Boltzmann equation in r²SCAN+rVV10 run on Sn2GeTe3 [Pnma, orthorhombic] finished: proportion of κ_L due to wave-like phonon tunnelling at room temperature (Boltzmann equation, r2SCAN) = 11.85 %, κ_L anisotropy (max/min) at room temperature from the r²SCAN phonon BTE = 2.75, lattice thermal conductivity along the least conductive direction at room temperature (BTE, r2SCAN) = 0.58 W m-1 K-1, average phonon linewidth-to-frequency ratio at room temperature from the Boltzmann transport equation with r2SCAN = 1.67 %, Tr(κ_L)/3 at room temperature from DFT (r2SCAN) and the Boltzmann transport equation = 1.04 W m-1 K-1
Boltzmann equation in r²SCAN run on Ba2Hf2Ge3O12 [I41/acd, tetragonal] finished: proportion of κ_L due to wave-like phonon tunnelling at room temperature (Boltzmann equation, r2SCAN) = 11.63 %, mean relative phonon linewidth at room temperature (r2SCAN) = 1.4 %
Boltzmann equation in r²SCAN run on Na6LaSb3 [R-3m, rhombohedral] finished: proportion of κ_L due to wave-like phonon tunnelling at room temperature (Boltzmann equation, r2SCAN) = 50.00 %, κ_L anisotropy (max/min) at room temperature from the r²SCAN phonon BTE = 1.30, lattice thermal conductivity along the least conductive direction at room temperature (BTE, r2SCAN) = 0.62 W m-1 K-1, average phonon linewidth-to-frequency ratio at room temperature from the Boltzmann transport equation with r2SCAN = 7.50 %, Tr(κ_L)/3 at room temperature from DFT (r2SCAN) and the Boltzmann transport equation = 0.75 W m-1 K-1
Boltzmann equation in r²SCAN run on α-MgH2 [P42/mnm, tetragonal] finished: proportion of κ_L due to wave-like phonon tunnelling at room temperature (Boltzmann equation, r2SCAN) = 0.38 %, κ_L anisotropy (max/min) at room temperature from the r²SCAN phonon BTE = 1.46, lattice thermal conductivity along the least conductive direction at room temperature (BTE, r2SCAN) = 32.58 W m-1 K-1, average phonon linewidth-to-frequency ratio at room temperature from the Boltzmann transport equation with r2SCAN = 0.92 %, orientationally averaged κ_lat at room temperature from r2SCAN = 37.6 W m-1 K-1
Boltzmann equation in r²SCAN run on Zn2GeSiN4 [P21] finished: proportion of κ_L due to wave-like phonon tunnelling at room temperature (Boltzmann equation, r2SCAN) = 0.32 %, κ_L anisotropy (max/min) at room temperature from the r²SCAN phonon BTE = 1.21, lattice thermal conductivity along the least conductive direction at room temperature (BTE, r2SCAN) = 43.88 W m-1 K-1, average phonon linewidth-to-frequency ratio at room temperature from the Boltzmann transport equation with r2SCAN = 0.66 %, orientationally averaged κ_lat at room temperature from r2SCAN = 47.7 W m-1 K-1
Boltzmann equation in r²SCAN run on MgGa2SiAs4 [I-42m, tetragonal] finished: proportion of κ_L due to wave-like phonon tunnelling at room temperature (Boltzmann equation, r2SCAN) = 0.00 %, κ_ph anisotropy (most conductive over least conductive direction) at room temperature in r2SCAN = 1, lattice thermal conductivity along the least conductive direction at room temperature (r2SCAN) = 20.71 W m-1 K-1, mean relative phonon linewidth at room temperature (r2SCAN) = 0.5 %, Tr(κ_L)/3 at room temperature from DFT (r2SCAN) and the Boltzmann transport equation = 21.20 W m-1 K-1
Boltzmann equation in r²SCAN run on LaNiAsO6 [P-6c2] finished: proportion of κ_L due to wave-like phonon tunnelling at room temperature (Boltzmann equation, r2SCAN) = 1.54 %, κ_L anisotropy (max/min) at room temperature from the r²SCAN phonon BTE = 1.25, lattice thermal conductivity along the least conductive direction at room temperature (BTE, r2SCAN) = 12.77 W m-1 K-1, average phonon linewidth-to-frequency ratio at room temperature from the Boltzmann transport equation with r2SCAN = 0.65 %, Tr(κ_L)/3 at room temperature from DFT (r2SCAN) and the Boltzmann transport equation = 14.87 W m-1 K-1
Boltzmann equation in r²SCAN run on Sc3GaO6 [R-3] finished: proportion of κ_L due to wave-like phonon tunnelling at room temperature (Boltzmann equation, r2SCAN) = 6.36 %, κ_L anisotropy (max/min) at room temperature from the r²SCAN phonon BTE = 1.09, lattice thermal conductivity along the least conductive direction at room temperature (BTE, r2SCAN) = 12.03 W m-1 K-1, average phonon linewidth-to-frequency ratio at room temperature from the Boltzmann transport equation with r2SCAN = 1.53 %, orientationally averaged κ_lat at room temperature from r2SCAN = 12.73 W m-1 K-1